{"formula": "tetragonal Al₃Ti", "sg": "I4/mmm", "case": "Ge atom occupying an Al lattice site (Ge_Al), lowest-energy inequivalent site", "xc": "DFT-r2SCAN", "remark": "not checked against measurements", "solution energy of Ge relative to bulk Ge and bulk Al [eV]": -0.05}
{"formula": "added Ru atom in a-Hf₂Si₂O₅N₂", "case": "net charge +3, Fermi energy at midgap, cell average over ground-state sites", "xc": "DFT-r2SCAN", "remark": "not checked against measurements; a learned potential made the glass", "solution energy relative to bulk Ru [eV]": 4.16, "solution energy (atomic Ru reference) [eV]": -2.11}
{"formula": "added Al atom in a-Al₂SiO₅", "case": "net charge +3, Fermi energy at midgap, cell average over ground-state sites", "xc": "r²SCAN+rVV10 on r²SCAN geometries", "remark": "not checked against measurements; a learned potential made the glass", "solution energy relative to bulk Al [eV]": -1.34, "solution energy (atomic Al reference) [eV]": -5.08}
{"formula": "tetragonal WSi₂", "sg": "I4/mmm", "case": "Li atom occupying a W lattice site (Li_W)", "xc": "PBEsol on r²SCAN geometries", "remark": "not checked against measurements; may not be converged with the cell's size", "solution energy of Li relative to bulk Li and bulk W [eV]": 2.16}